DFT results

The (102) face of lutetium molybdenum oxide Lu2MoO6 (I-42m) (top layer O (out of LuO2), then LuO (out of LuO2) and MoO2, from the bulk band edges) was studied in DFT-r2SCAN, where its E_vac − E_VBM equals 7.01 eV.

Within DFT-HSE06, the (001) face of monoclinic strontium aluminate (top layer O, then Al, from the bulk band edges) is found to have an E_vac − E_VBM of 8.54 eV.

Within r2SCAN+rVV10, the (100) face of PdGeSeS2 (C2/m) (top layer S, then S and Pd, from the bulk band edges) is found to have an E_vac − E_VBM of 6.03 eV.

The (001) face of BeGeSb2 (I-42d) (top layer half a layer of Sb, then BeGe, from the bulk band edges) was studied in DFT-HSE06, where its E_vac − E_VBM equals 4.65 eV.

Within r2SCAN+rVV10, the (130) surface of BaMnS2 (Cmcm) (ending in Mn over BaS, from the bulk band edges) is found to have an E_vac − E_VBM of 4.23 eV.

Within DFT-HSE06, the (10-10) face of Ba3Bi2TeO9 (P-3c1) (top layer O, then BaBi, from the bulk band edges) is found to have an E_vac − E_VBM of 4.63 eV.

The (001) face of alpha-calcium hydride (top layer H, then Ca, from the bulk band edges) was studied in DFT-r2SCAN, where its E_vac − E_VBM equals 4.85 eV.

Within DFT-r2SCAN, the (110) face of lithium hexafluorostannate (P42/mnm) (top layer F (out of 3 F), then 2 F (out of 3 F) and Li4Sn2F6, from the bulk band edges) is found to have an E_vac − E_VBM of 10.78 eV.

The (100) face of barium neodymium indium oxide BaNdInO4 (P21/c) (top layer O, then Ba, from the bulk band edges) was studied in DFT-r2SCAN (remark: 4f levels left out), where its E_vac − E_VBM equals 6.24 eV.

Within DFT-HSE06, the (001) face of rubidium lanthanum fluoride RbLaF4 (Pnma) (top layer Rb, then F, from the bulk band edges) is found to have an E_vac − E_VBM of 7.86 eV.

The (110) surface of C12H16AgBF4N4O2 (P-4) (ending in F over HF, AgB, F (out of HF) and N, from the bulk band edges) was studied in r2SCAN+rVV10, where its E_vac − E_VBM equals 7.76 eV.

Within DFT-HSE06, the (20-1) face of Cu2In2SiS6 (Cc) (top layer half a layer of S, then S, from the bulk band edges) is found to have an E_vac − E_VBM of 6.38 eV.

The (100) face of rhodium tin sulfide RhSnS (P21/c) (top layer S, then Rh, from the bulk band edges) was studied in DFT-r2SCAN, where its E_vac − E_VBM equals 5.26 eV.

The (10-11) face of rubidium cerium telluride RbCeTe2 (R-3m) (top layer half a layer of Rb, then Te, from the bulk band edges) was studied in r2SCAN+rVV10, where its E_vac − E_VBM equals 3.67 eV.

Within DFT-HSE06, the (010) face of KAu(SO4)2 (C2/c) (top layer 2 O, then 2 O and 2 O, from the bulk band edges) is found to have an E_vac − E_VBM of 8.87 eV.

The (01-15) surface of delafossite YCuO2 (R-3m) (ending in half a plane of YO2 over Cu, from the bulk band edges) was studied in DFT-r2SCAN, where its E_vac − E_VBM equals 5.20 eV.